{"compound": "amorphous Ga-Zn-O with Ga:Zn = 1:5", "system": "metal atom (of those within 4 Å) whose 1s level changes most at an O vacancy (charge +2)", "method": "r²SCAN ΔSCF", "remark": "not checked against measurements; a learned potential made the glass; without the cell's charged background, about 0.2 eV higher per unit of positive charge; some sites include a lasting rearrangement of the glass", "mean Zn 2p core-level binding-energy shift over 7 Zn sites (relative to the Zn mean in the defect-free film) [eV]": 0.81, "minimum Zn 2p core-level binding-energy shift over 7 Zn sites (relative to the Zn mean in the defect-free film) [eV]": -0.13, "Zn 2p chemical shift with respect to the average Zn 2p binding energy in the defect-free film, highest of 7 sites where that atom is zinc [eV]": 1.27}
{"compound": "one Ir adatom on free-standing monolayer 1H-MoS₂ with a 21.8° pentagon-heptagon tilt boundary containing S-S bonds", "method": "rev-vdW-DF2 on r²SCAN+rVV10 geometries", "remark": "the same calculation in r2SCAN+rVV10 missed its lab check", "binding strength at the deepest site, measured from the isolated atom (positive if bound) [eV]": 7.92, "energy relative to an adatom on the pristine sheet at its deepest site [eV]": -4.47}
{"compound": "zinc-blende GeSi", "space_group": "F-43m", "system": "W on Si's site", "method": "r²SCAN with HSE06 band edges", "remark": "a charge may not be stable; a further charge may be stable", "most positive stable charge state [e]": 0.00, "q_min (lowest stable charge state) [e]": -1}
{"compound": "interstitial C near the interface of SiO2 on 4H-SiC(11-20)", "system": "0.9 Å into the 4H-SiC from interface 1, bonded to 1 C + 2 Si at charge +2, bonded to 1 C + 3 Si at charge -2", "method": "HISS", "remark": "one site in one model; one charge is only metastable; a lower state of another sort isn't counted; the defect moves or rebonds away from this site; the same calculation in HSE06 missed its lab check", "(0/-1) charge transition level above the VBM of 4H-SiC [eV]": 4.31}
{"compound": "gas-phase dissociation SnMe2(NH2)⁺ → SnMe2⁺ + NH2", "method": "ωB97M-V//ωB97X-D3(BJ)", "remark": "not checked against measurements", "ΔE_diss(0 K) [eV]": 3.58}
{"compound": "gas-phase reaction Cu(acac)(CO) → Cu(acac) + CO", "system": "acac: acetylacetonato", "method": "ωB97M-V//PBE0-D3(BJ)", "remark": "this method missed its lab check", "bond dissociation energy at 298 K (as an enthalpy) [kJ/mol]": 136.2, "G(products) − G(reactants) at 298 K and 1 bar [kJ/mol]": 92, "G(products) − G(reactants) at 500 K and 1 bar [kJ/mol]": 61, "G(products) − G(reactants) at 700 K and 1 bar [kJ/mol]": 31}
{"compound": "β-Si₃N₄(0001) with surface group densities of 6.0 nm⁻² (OH) and 6.0 nm⁻² (NH)", "system": "reaction O-[C4H12NSi]* + Ru(EtCp)2 → O-Ru(EtCp)* + [C4H12NSi]EtCp (Ru(EtCp)2 = bis(ethylcyclopentadienyl)ruthenium) at a full inhibitor layer of bis(dimethylamino)dimethylsilane (bound by SiMe2(NMe2)2 + H* → SiC4H12N* + C2H7N; 2.0 per nm²), less one molecule per cell,, 1.50 nm² slab cell, gas phase at 10 Pa", "method": "transition-state theory on optB88-vdW//r²SCAN+rVV10", "remark": "not checked against measurements; from a constrained structure, not a true saddle; the final products' energy is unknown; the slab has a lower form; with estimated vibrations", "log10 of the net rate per site in s⁻¹ at 150 °C, ignoring competing reactions": -60.3, "log10 of the net rate per site in s⁻¹ at 250 °C, ignoring competing reactions": -47.8, "log10 of the net rate per site in s⁻¹ at 350 °C, ignoring competing reactions": -40.3}
{"compound": "fragmentation pathway [SnH₂I₂]⁺ → SnHI₂ + [H]⁺ (gas phase)", "method": "ωB97M-V//ωB97X-D3(BJ)", "remark": "not checked against measurements", "ΔE_diss(0 K) [eV]": 7.25}
{"compound": "e + C₂F₃Cl → Cl + C₂F₃+ + 2e (dissociative ionization, gas phase)", "system": "parent molecule: chlorotrifluoroethylene", "method": "CCSD(T)//ωB97X-D3(BJ)", "remark": "a ground state's spin is unsure", "thermochemical onset at 0 K [eV]": 14.23}
{"compound": "α-Al2O3", "space_group": "R-3c", "system": "Sb on Al's site, net spin 0 μB at charge 0 and 1 μB at charge -1", "method": "r²SCAN", "configuration-coordinate difference ΔQ between the q = 0 and q = -1 equilibrium geometries [amu^½ Å]": 3.98, "maximum atomic displacement between charge states 0 and -1 [Å]": 0.33}
{"compound": "amorphous SiO₂ (OH/Si = 1/6, modeled as Si₃₆O₇₅H₆)", "system": "reaction Si-O + NH3 → Si-NH2 + H-O of one molecule with one Si-O bond, at one 1.62 Å bond picked for a low product, with the attacked Si bonded to 4 O, and the leaving O to 2 Si at an angle of 152° to the bond, at the transition state", "method": "r²SCAN+rVV10", "remark": "the glass is a bond-switching model", "internuclear distance r between the attacked silicon and the leaving oxygen [Å]": 2.52, "distance between the attacked Si and the N of the molecule [Å]": 1.84, "separation between the incoming molecule's N and the transferred H [Å]": 1.03, "distance d(O–H) between the leaving and transferred atoms [Å]": 2.10}
{"compound": "amorphous In-Zn-O with In:Zn = 1:3", "system": "O atom (bonded to 2 In and 2 Zn; 3.35 Å from the defect) (the higher in coupling of 2 such) at interstitial H (charge -1; as a hydroxyl; nearest metals Zn at 2.3 Å, Zn at 2.4 Å, In at 2.7 Å, Zn at 2.7 Å and Zn at 2.8 Å)", "method": "LAK on r²SCAN geometries", "remark": "such values missed their lab check; a learned potential made the glass; it may ionize in a larger cell; metals trap two of the electrons, and in HSE06 such forms are almost never as stable as charge +1", "¹⁷O quadrupolar coupling constant C_Q [MHz]": 1.98}
{"compound": "free pair of neutral phosphorus and tellurium atoms", "system": "spin-polarized (unrestricted), lowest state found", "method": "scalar-relativistic r²SCAN", "Nα − Nβ at R = 1.3 Å": 1, "Nα − Nβ at R = 1.4 Å": 1, "Nα − Nβ at R = 1.5 Å": 1, "Nα − Nβ at R = 1.6 Å": 1, "Nα − Nβ at R = 1.8 Å": 1, "Nα − Nβ at R = 2 Å": 1}
{"compound": "gas-phase reaction MoOBr4 → MoBr4 + O", "method": "CCSD(T)//PBE0-D3(BJ)", "remark": "not checked against measurements", "bond dissociation energy at 298 K (as an enthalpy) [kJ/mol]": 449.2}
{"compound": "interstitial F in amorphous In-Ga-Zn oxide (In:Ga:Zn = 2:1:2)", "system": "at a site where it rests at charge -1 as a fluoride ion, with F bonded to Zn at 2.03 Å, In at 2.26 Å, Zn at 2.48 Å, Fermi level at the conduction band minimum, against ½F2", "method": "r²SCAN", "remark": "a learned potential made the glass; not checked against measurements; one site in one model", "ΔEf (charge -1) [eV]": -2.85}
{"compound": "tantalum disilicide (TaSi₂)", "space_group": "P6₂22", "system": "vacancy-mediated Ni diffusion, replacing tantalum, with a tantalum-site vacancy as its partner", "method": "optB86b-vdW on r²SCAN geometries", "remark": "not checked against measurements", "solute–vacancy binding enthalpy at 0 K (positive when the pair is bound) [eV]": 0.08}
{"compound": "clean Cu(111)", "system": "Cl atom (bonded to 3 Cu of the surface) of reacted SiCl4 (split into Cl3Si (on Cu) and Cl (on Cu)), adsorbed at a surface density of 1.14 × 10¹⁴ per cm²", "method": "RPBE ΔSCF on r²SCAN+rVV10 geometries", "remark": "not checked against measurements; other products may be lower", "chemical shift of the chlorine 2p3/2 binding energy relative to chlorine bonded to silicon in SiCl₄ vapour, corrected by adding the work function of the adsorbate-free surface [eV]": -3.62}
{"compound": "one Ag atom on a perfect, vacancy-free 1T-ZrS₂ ML sheet (freestanding)", "system": "relaxed adsorption geometry", "method": "r²SCAN+rVV10", "remark": "the spin state depends on the k-mesh", "Hirshfeld magnetic moment of Ag [μB]": 0.01, "N↑ − N↓ [μB]": 1}
{"compound": "reaction chd* → cyclo[CH2CHCHCHCHCH]* + H* on Mo(110) precovered with 10.7 H per nm²", "system": "1.12 nm² cell, chd: 1,3-cyclohexadiene", "method": "harmonic transition-state theory on r²SCAN+rVV10//rev-vdW-DF2", "remark": "the same calculation in rev-vdW-DF2 missed its lab check on clean surfaces' barriers; may be too fast, as any rise to the separated fragments isn't counted", "decadic logarithm of the forward rate coefficient in s⁻¹ at 200 °C": 11.6, "decadic logarithm of the forward rate coefficient in s⁻¹ at 300 °C": 11.9, "decadic logarithm of the forward rate coefficient in s⁻¹ at 400 °C": 12.0}
{"compound": "the gas-phase reaction cyclo[C(O)CH2CHCHCHCHCHCH] → cyclo[C(O)CHCHCHCHCHCHCH] + H", "method": "optB88-vdW//PBE0-D3(BJ)", "remark": "a species has a lower, rearranged form", "ΔrH(298 K) [kJ/mol]": 346.1}
{"compound": "In-Ga-Zn oxide (amorphous, 10:1:1 metal atomic ratio)", "system": "In atom (with a share of the trapped electrons; neighbours O at 2.11, 2.11, 2.14 and 2.33 Å; nearest metal In at 3.01 Å; 2.08 Å from the defect) at an O vacancy (charge 0; the missing O was bonded to 4 In; nearest metals In at 1.9 Å, In at 2.1 Å, In at 2.3 Å, In at 2.3 Å and In at 3.4 Å)", "method": "LAK ΔSCF on r²SCAN geometries", "remark": "not checked against measurements; a learned potential made the glass", "ΔBE(In 3d) relative to the In mean in the defect-free film [eV]": -0.15}
{"compound": "Pca2_1 ZrO₂ (100) slab in vacuum (6 cation layers)", "system": "polar axis c, 1×2 cell, bare, doped with 2 N for O and 1 O vacancy per 51 Å² cell, dopants in the outermost cation layer", "method": "r²SCAN+rVV10", "remark": "not checked against measurements; the doped film is only metastable", "solution energy with NH₃ consumed and H₂O released [eV per N]": 3.001, "E_vac offset change vs. undoped film (dopant-side face − far face) [eV]": -0.58}
{"compound": "gaseous SnCl3(NMe2)⁻", "system": "doublet, anion of: trichloro(dimethylamido)tin", "method": "ωB97X-D3(BJ)", "shortest Sn–Cl bond length (central atom to ligand) [Å]": 2.474, "longest center-to-ligand Sn–Cl distance [Å]": 2.501, "distance between the tin and nitrogen atoms [Å]": 2.048, "θ_min(Cl–Sn–Cl) [°]": 112, "largest Cl–Sn–Cl bond angle [°]": 131, "smallest ∠(Cl–Sn–N) [°]": 96}
{"compound": "aqueous-phase ligand exchange between [NbOF₃(H₂O)₂] and HF yielding [NbF₄(OH)(H₂O)] + H₂O", "method": "ωB97M-V/SMD//B3LYP-D4 with no outer waters", "remark": "not checked against measurements, and ωB97M-V/SMD's mean absolute error on binding constants is 8.1 log units", "decimal logarithm of the equilibrium constant K at 25 °C": 2.2, "standard-state reaction Gibbs free energy (25 °C) [kJ/mol]": -12.5}